a free-standing (110) film of 6 cation layers cut from anatase (I41/amd) TiO2, bare / one-shot HSE06 on r²SCAN+rVV10 orbitals and geometries (remark: not checked against measurements) / surface energy per unit area (mean of both faces): 1.2 J/m²
a 6-atom Ru cluster on a free monolayer of MoS2, with one top S in 16 missing, lowest form found, unreacted with the surface / r²SCAN+rVV10 (remark: this method missed its lab check; each separated part has a vacancy of its own; rests on an intact structure that is metastable against reacting with the surface) / energy required to break up into separate 4- and 2-atom clusters on the surface: 1.37 eV
TiN (Fm-3m), (110)[1-10] shear with a fixed superimposed hydrostatic pressure of 4 GPa, other stresses relaxed to their hydrostatic values, stress and strain in excess of the hydrostatic preload / r2SCAN (remark: past the first instability in r2SCAN) / enthalpy per atom relative to the unsheared state at a shear strain of 14%: 135.0 meV atom⁻¹ / enthalpy per atom relative to the unsheared state at a shear strain of 17.5%: 198.9 meV atom⁻¹ / enthalpy per atom relative to the unsheared state at a shear strain of 21%: 265.6 meV atom⁻¹ / enthalpy per atom relative to the unsheared state at a shear strain of 24.5%: 332.1 meV atom⁻¹ / enthalpy per atom relative to the unsheared state at a shear strain of 28%: 396.6 meV atom⁻¹
SiH3CH3_ad → SiH2CH3_ad + H_ad on RhSi(011) (MnP-type, Si-terminated, axes b < a < c) / harmonic transition-state theory on RPBE//rev-vdW-DF2 (remark: the reactant is unbound in this method, so this means little) / log10(k_1/s⁻¹), forward step, T = 200 °C: 12.2 / log10(k_1/s⁻¹), forward step, T = 300 °C: 12.3 / log10(k_1/s⁻¹), forward step, T = 400 °C: 12.3
Ga2O3 (amorphous), Ga atom (bonded to 4 O; 2.71 Å from the defect) at interstitial H (charge +1; as a hydroxyl; nearest metals Ga at 2.4 Å, Ga at 2.5 Å, Ga at 2.6 Å, Ga at 2.7 Å and Ga at 3.2 Å) / LAK on r²SCAN geometries (remark: such values missed their lab check; a learned potential made the glass; the sign means little, as η is near 1) / quadrupole interaction constant C_Q of the ⁷¹Ga nucleus: -10.8 MHz
gas-phase reaction Ti(C5Me5)(OH)3 → Ti(C5Me5)(OH)2 + OH / a collision-limit estimate on CCSD(T)//PBE0-D3(BJ) (remark: not checked against measurements) / log₁₀ of the upper-bound high-pressure-limit rate coefficient in s⁻¹ at 200 °C: -27.1 / log₁₀ of the upper-bound high-pressure-limit rate coefficient in s⁻¹ at 300 °C: -19.1 / log₁₀ of the upper-bound high-pressure-limit rate coefficient in s⁻¹ at 400 °C: -13.5
wurtzite GaN with 8.33% B on the cation sublattice, (0001) growth plane, +3% biaxial strain, disorder represented by a single quasi-random Ga44B4N48 supercell / LDA (remark: not checked against measurements) / k_t²: 3.3 %
hydrogenated a-SiCN containing 21 atom % H (Si46N32C26H28 supercell), reaction Si-H + HF → Si-F + H2 of one molecule with one Si-H bond, at one 1.47 Å Si–H bond selected for a low transition-state energy, attacked Si coordinated by 1 H, 2 N and 1 C, leaving H by 1 Si / transition-state theory on r²SCAN+rVV10 (remark: not checked against measurements; the glass is a bond-switching model; other bonds change too; this glass's gap and easiest reactions may be those of defects; the highest of 3 saddles; the H passes by way of another atom; a higher saddle may lie on the way; no tunnelling or back reaction) / log10 rate coefficient (s⁻¹, molecule already at the bond, 400 °C): 8.1 / log10 of the reaction rate per bond in s⁻¹ at 400 °C, in equilibrium with the gas at 1 bar: 2.1 / log10 rate coefficient (s⁻¹, molecule already at the bond, 900 °C): 10.0 / log10 of the reaction rate per bond in s⁻¹ at 900 °C, in equilibrium with the gas at 1 bar: 3.6
bare copper(111), reaction OctSH → SH* + C8H17* (OctSH = 1-octanethiol), 1.48 nm² periodic slab, gas held at 10 Pa / transition-state theory on optB88-vdW//r²SCAN+rVV10 (remark: r2SCAN+rVV10 missed its lab check on sticking probabilities; with estimated vibrations) / lg(k/s⁻¹) for the reaction starting from the adsorbed state, 250 °C: 3.4
rhombohedral Bi2Te3, B in an interstitial position (B_i) / DD-RSH-CAM (remark: a lower state may be missing; spin-orbit coupling matters here, and is left out; this method missed its lab check) / (3+/+) level relative to the valence band maximum: 0.37 eV / (3+/+) level's depth below the conduction band minimum: 0.32 eV
O-vacancy defect near the interface of an amorphous HfO2 film on amorphous InGaZnO4, 2.4 Å into the amorphous InGaZnO4 from interface 1, total charge +1, reaction: H in the O vacancy → the vacancy + H on a nearby anion / HISS (remark: one path at one site in one model; not checked against measurements) / forward barrier height: 1.47 eV
amorphous In-Ga-Zn oxide (In:Ga:Zn = 2:1:1), In atom (bonded to 6 O; 3.82 Å from the defect) at an O vacancy holding one H (charge +1; as H on metal; the missing O was bonded to 3 In and 1 Ga; nearest metals In at 2.0 Å, Ga at 2.0 Å, In at 2.7 Å, In at 3.3 Å and Ga at 3.6 Å) / HSE06 on r²SCAN geometries (remark: such values missed their lab check, which had only other elements; a learned potential made the glass) / ¹¹⁵In quadrupole coupling C_Q (eQV_zz/h): -211 MHz
bare rutile SnO2(110), reaction Sn* + CH3COOH(g) → Sn(CH3COO)* + H* (on O) at a top Sn atom (originally bonded to 5 O), 1.29 nm² cell / HSE06-D3(BJ)//r²SCAN+rVV10 (remark: not checked against measurements; sensitive to the slab's thickness) / ΔE of ligand uptake: -3.07 eV
gas-phase electron-impact dissociative ionization BiBr2 + e⁻ → Br⁺ + BiBr + 2e⁻ / PBE0-D3(BJ)//ωB97X-D3(BJ) (remark: not checked against measurements) / minimum energy thermochemically required for the reaction at 0 K: 14.08 eV
gas-phase OH⁺ formation via e⁻ + Rh(OH)3 → Rh(OH)2 + OH⁺ + 2e⁻ / r²SCAN-D4//ωB97X-D3(BJ) (remark: not checked against measurements) / minimum energy thermochemically required for the reaction at 0 K: 16.08 eV
gaseous Mo(Me-amd)⁻, septet, anion of: (N,N'-dimethylacetamidinato)molybdenum / PBE0-D3(BJ)//ωB97X-D3(BJ) (remark: the triplet is spin-contaminated, so the true gap may differ much; a ground state's spin is unsure) / electronic energy of the triplet relative to the septet: 0.69 eV